Computed values

DFT (r2SCAN) predicts that RbAu3P6 [P2/m] has a formation energy of -0.30 eV per atom.
HSEsol gives dipotassium hexabromoplatinate [P21/c] a formation energy of -1.13 eV per atom. In experiments on K2PtBr6 (Fm-3m), the formation enthalpy is -1040 kJ/mol (single crystal, 298 K).
PBE0 predicts that SrPb3F8 [Pm] has a formation energy of -2.81 eV per atom.
DFT-PBE predicts that LaZnGeH [P4/nmm] has a formation energy of -0.64 eV per atom.
HSE06+D3 predicts that δ-gallium monoselenide [P63mc] has a formation energy of -0.67 eV per atom. Experiment gives GaSe (phase not stated) a formation enthalpy of -146.4 kJ/mol (298 K).
r²SCAN+U gives CuVO3 [C2/m] a formation energy of -1.77 eV per atom.
DFT (r2SCAN) predicts that NaTl2LuF6 [Fm-3m] has a formation energy of -3.11 eV per atom.
DFT (r2SCAN) gives K3CuO2 [P42/mnm] (no spin) a formation energy of -1.18 eV per atom.